Task: estimate the r2SCAN on HSE06 geometries result for Ga at the Al position complexed with Mg at the Al position in w-AlN (charge 0, spin 1/2, about Cs symmetry, nucleus: Al with 4 N at 1.88 to 1.89 Å, 2.89 Å from the atom with the most spin).
Answer: quadrupole coupling eQVzz/h of ²⁷Al 1.44 MHz and net spin on the atom (in its Voronoi cell) -0.005 electrons

Task: estimate the DFT-HSE06 result for Ga at the Al position complexed with the H interstitial in corundum (Al2O3) (charge 0, spin 1/2, about C3 symmetry, nucleus: Al with 6 O at 1.89 to 1.96 Å and 1 H at 1.96 Å, 1.96 Å from the atom with the most spin) (remark: this charge is never the stable one).
Answer: quadrupole coupling eQVzz/h of ²⁷Al 0.65 MHz, net spin on the atom (in its Voronoi cell) 0.001 electrons, net s spin on the atom (in its PAW sphere) -0.003 electrons, net p spin on the atom (in its PAW sphere) -0.002 electrons and net d spin on the atom (in its PAW sphere) 0.004 electrons